First-principles data

When the (10-10) surface of hexagonal BaCu2Al [P6_3/mmc] (11.1 Å thin film) is calculated with r²SCAN, the vacuum work function is 2.75 eV.
When the (110) surface of orthorhombic Co6Ni3Cu [Amm2] (7.6 Å thin film) is calculated with HSE06 (remark: doubtful: the run may have ended in a false, metastable or unconverged electronic or spin state), the vacuum work function is 4.24 eV.